compound & space group & case & method & remark & surface energy [J/m²] \\
\hline
IrO2 & P42/mnm & (100) surface, 6.7 Å film & DFT (PBEsol) & - & 2.2 \\
Ga3ScAl2N6 & P31m & (10-10) surface, 14.5 Å film & DFT (PBE) & doubtful: it includes the strain energy of another functional's geometry & 2.0 \\